## Nb3MnC (space group Cmcm)
r2SCAN meta-GGA results
bulk modulus: 162 GPa

## yttrium(III) oxide (space group P63/mmc)
r2SCAN meta-GGA results
bulk modulus: 143 GPa
experiment: Y2O3 (Ia-3): bulk modulus 145 GPa